First-principles data

orthorhombic Ga5In3P8 [Amm2], neutral P-site vacancy (site 2 of 5), periodic cell with 32 atoms
functional: HSE06
remark: doubtful: the moment doesn't fit the electron count, so bands are partly filled on this k-mesh
calculated widest band gap in the vicinity of the Fermi level: 0.785 eV
calculated HOMO-LUMO gap: 0.000 eV
net spin magnetization integrated over the cell: 0.750 Bohr magnetons
maximum site-projected spin moment: 0.085 Bohr magnetons

orthorhombic ScSrPO [Pmc21], S at the O position, site fraction 1/8
functional: PBEsol
energy of substitution: 2.93 eV

rhombohedral Y8As4P3S [R-3m], Se at the P position, site fraction 1/6
functional: PBEsol
energy of substitution: -0.70 eV

monoclinic TaLuO4 [C2/m], N at the O position (next to 1 Lu and 2 Ta), site fraction 1/24
functional: PBEsol
remark: doubtful
calculated widest band gap in the vicinity of the Fermi level: 2.778 eV